With DFT (PBEsol), we obtain for ordered CdTe0.5Se0.5 [Pmc21, #26] a harmonic average of the effective mass of holes over crystal directions of 0.152 m₀. Calculations on Al_Si (next to 2 Hf, 2 Mo and 2 Pt) in HfMoPt4Si6 [Pm, #6] (1 in 12) with DFT (r2SCAN) yield an a-axis lattice constant of 5.534 angstrom, a b lattice parameter of 3.564 angstrom, a lattice constant c of 9.408 angstrom, an average bond length at the dopant site (6 nearest neighbors) of 2.615 angstrom and a volumetric strain based on volume per atom of 0.730 %. With v2-sregTM, we obtain for MgH2OCl2(001) surface [Pnma, #62] (11.3 Å film) a calculated direct band gap of 2.581 eV. With hybrid DFT (HSE06), we obtain for PtNi2Ag3O6(010) surface [C2/m, #12] (4.5 Å film) an IP of 5.66 eV. With rVV10, we obtain for Pd3NiSe8 [C2/m, #12] (remark: without LO-TO splitting) a highest Γ-point phonon frequency of 232 cm⁻¹. Calculations on ScZrSi(100) surface [P4/nmm, #129] (4.0 Å film) with DFT (PBEsol) yield a surface formation energy of 1.61 J m-2. Calculations on dinickel silicide(10-10) surface [P-62m, #189] (22.1 Å film) with HSE03 yield a calculated band-gap energy of 0.00 eV. Measurements on bulk Ni2Si (Pnma) find a band gap of 0 eV (metallic, no gap). With DFT (PBEsol), we obtain for Sr2CaAsPO8 [R3m] a relative permittivity εr (electronic contribution, averaged over directions) of 3.348, a zero-frequency electronic refractive index (directional average) of 1.830 and an optical birefringence (extraordinary minus ordinary) of 0.016. With HSEsol, we obtain for a sheet of HgTeSe2 [C2/m] (5 layers) an IP of 5.46 eV. With DFT (PBEsol), we obtain for Ni2CuAl4 [Amm2, #38] an average DOS within approximately ±0.2 eV of the Fermi level of 0.366 states/eV per atom. With DFT (PBEsol), we obtain for ordered Hf0.2Ti0.8C(110) surface [I4/m, #87] (9.8 Å film) an E_vac − EF of 4.24 eV. Calculations on Mo_Nb in VTa2NbC4 [R-3m, #166] (1 in 4) with hybrid DFT (HSE06) yield a substitutional energy of 1.56 eV. Calculations on Sn2HgBi2 [P-1, #2] with DFT (PBEsol) yield a cell volume per atom of 28.3 Å3/atom. Calculations on V_Ge× (site 4 of 4) in Ge3C2 [I-4m2, #119] (50-atom cell) with MVS yield an average DOS within approximately ±0.4 eV of the Fermi level of 0.001 states/eV per atom. With DFT (r2SCAN), we obtain for Cd substituting for Zn in Mg5AgZn2 [I4/mcm] (25% Cd) an average bond length at the dopant site (9 nearest neighbors) of 2.861 angstrom and a volumetric strain based on volume per atom of 2.332 %. Calculations on Mg substituting for In in PdAu2In [I-4m2] (1 in 8) with DFT (PBEsol) yield a substitutional energy of -0.90 eV.